Computed values

formula & space group & case & functional & result \\
\hline
Ni9SiSb2 & P4/mmm, No. 123 & - & r²SCAN & enthalpy of formation -0.19 eV atom⁻¹ \\
Fe6RhIr & P4/mmm, No. 123 & iridium-193 Mössbauer spectra & r²SCAN & iridium isomer shift referenced to metallic iridium 0.75 mm/s \\